Simulation summary

HfSnS₂Se₂ (#8), 2D sheet, number of layers: 2
functional: DFT-LDA
average DOS within approximately ±0.2 eV of the Fermi level: 0.201 states/eV per atom